Simulation summary

* gaseous IrO2(OH)2, name: dihydroxodioxoiridium: G0W0@ωB97X-D3(BJ)//ωB97X-D3(BJ) (remark: not checked against measurements) binding energy of occupied level 1 (counted from the highest, with levels of like energy grouped) 9.5 eV, binding energy of occupied level 2 (counted from the highest, with levels of like energy grouped) 10.7 eV, binding energy of occupied level 3 (counted from the highest, with levels of like energy grouped) 10.9 eV, binding energy of occupied level 4 (counted from the highest, with levels of like energy grouped) 12.1 eV, binding energy of occupied level 5 (counted from the highest, with levels of like energy grouped) 12.5 eV, binding energy of occupied level 6 (counted from the highest, with levels of like energy grouped) 13.1 eV
* gaseous InO(OH), name: hydroxooxoindium: G0W0@ωB97X-D3(BJ)//ωB97X-D3(BJ) binding energy of occupied level 1 (counted from the highest, with levels of like energy grouped) 9.7 eV
* gaseous FeH(CO)4, name: tetracarbonylhydridoiron: G0W0@ωB97X-D3(BJ)//ωB97X-D3(BJ) (remark: not checked against measurements) binding energy of occupied level 1 (counted from the highest, with levels of like energy grouped) 8.1 eV, binding energy of occupied level 2 (counted from the highest, with levels of like energy grouped) 8.8 eV, binding energy of occupied level 3 (counted from the highest, with levels of like energy grouped) 9.0 eV, binding energy of occupied level 4 (counted from the highest, with levels of like energy grouped) 9.2 eV, binding energy of occupied level 5 (counted from the highest, with levels of like energy grouped) 9.6 eV, binding energy of occupied level 6 (counted from the highest, with levels of like energy grouped) 10.8 eV
* gaseous tfac, name: the neutral radical of the trifluoroacetylacetonato ligand: G0W0@ωB97X-D3(BJ)//ωB97X-D3(BJ) (remark: not checked against measurements) binding energy of occupied level 1 (counted from the highest, with levels of like energy grouped) 10.7 eV, binding energy of occupied level 2 (counted from the highest, with levels of like energy grouped) 10.9 eV, binding energy of occupied level 3 (counted from the highest, with levels of like energy grouped) 10.9 eV, binding energy of occupied level 4 (counted from the highest, with levels of like energy grouped) 11.5 eV, binding energy of occupied level 5 (counted from the highest, with levels of like energy grouped) 11.8 eV, binding energy of occupied level 6 (counted from the highest, with levels of like energy grouped) 13.3 eV